Simulation summary

## bare Ru(0001), F atom (bonded to 3 Ru of the surface) of reacted SF4 (split into F3S (on Ru) and F (on Ru)), coverage 0.99 per nm²
r2SCAN ΔSCF on r2SCAN+rVV10 geometries results
remark: its lab check passed, but had no case like this; other products may be lower
core-level F 1s binding energy (from the Fermi level, calibrated to one measured line): 683.09 eV

## bare Rh(111) surface, F atom (bonded to Ti, and to Rh of the surface; one of 3 alike) of intact adsorbed TiF4, coverage 1.01 per nm²
r2SCAN ΔSCF on r2SCAN+rVV10 geometries results
remark: its lab check passed, but had no case like this
core-level F 1s binding energy (from the Fermi level, calibrated to one measured line): 683.48 eV